| crystal | symmetry | method | remark | E_f [eV/atom] | measured |
|---|---|---|---|---|---|
| HfPt2Ni | I4/mmm, tetragonal | rev-vdW-DF2 | - | -0.90 | - |
| V2Fe | P-3m1, trigonal | PET-OMat-S (machine-learned potential) | - | -0.16 | - |
| Hf2InC | R-3m, rhombohedral | MACE-MPA-0 (machine-learned potential) | - | -0.73 | - |
| Ti3Mo2 | R-3m, rhombohedral | HSE06 hybrid DFT | - | -0.09 | - |
| Li2RaPbSe4 | I-42m | rVV10 | - | -1.04 | - |
| CoNi2 | I4/mmm, tetragonal | r2SCAN meta-GGA | - | -0.02 | - |
| FeCo3Mn4 | Im-3m, cubic | PET-OMat-S (machine-learned potential) | - | -0.01 | - |
| TaZrCN | R3m, rhombohedral | PBEsol+SOC | doubtful: it includes the strain energy of another functional's geometry | -1.22 | - |
| TiVRuC | P-3m1, trigonal | r²SCAN+SOC | - | -0.57 | - |
| Mo3AlGa2Sb3 | Fmm2 | HSE06 hybrid DFT | - | -0.14 | - |
| Na2ZnO2 | R-3m | HSE06 hybrid DFT | - | -1.10 | Na2ZnO2 (phase not stated): formation enthalpy = -188 kcal/mol (298 K) |
| Ti6CN5 | P-31m | HSE06 hybrid DFT | - | -1.58 | - |